formula	symmetry	method	result
Cd₂OS	I4̄2d	GW (G₀W₀@r²SCAN)	quasiparticle weight at valence top 0.73; quasiparticle weight at conduction bottom 0.79; computed band gap with spin-orbit coupling 1.37 eV; computed least direct gap with spin-orbit coupling 1.37 eV
bowieite (Rh₂S₃)	-	GW (G₀W₀@r²SCAN)	quasiparticle weight at valence top 0.75; quasiparticle weight at conduction bottom 0.73